crystal & case & theory & remark & result \\
\hline
Al2O3 on As-terminated In0.5Ga0.5As(001) & As atom (bonded to 1 Ga at 2.41 Å, 1 Al at 2.56 Å and 1 In at 2.69 Å; 4.2 Å from the defect's centre; 0.6 Å into the In0.5Ga0.5As from the interface) at an As dangling bond (backed by one As, one Ga and one In) with S in place of the As (charge -2; 1.0 Å into the In0.5Ga0.5As from the interface) in a stack & r2SCAN ΔSCF on HSE06 geometries & atoms' shifts narrowly missed their lab check; one small model of the interface; the alloy is an ordered stand-in; includes a wider rearrangement of the stack & As 3d XPS chemical shift relative to the average binding energy inside defect-free In$_{0.5}$Ga$_{0.5}$As -1.02 eV \\
zincblende GaAs & selenium–tin defect pair (Se$_{\mathrm{As}}$–Sn$_{\mathrm{Ga}}$), charge 0, atom: As with 3 Ga at 2.42 to 2.44 Å and 1 Sn at 2.68 Å, 2.7 Å from the defect & r2SCAN ΔSCF & such values missed their lab check; one k-point can split like atoms by about 0.3 eV & As 3d binding energy shift with respect to the pristine bulk -0.22 eV; initial-state contribution to the As 3d core-level shift relative to the perfect crystal -0.15 eV; final-state contribution to the As 3d core-level shift relative to the perfect crystal -0.07 eV \\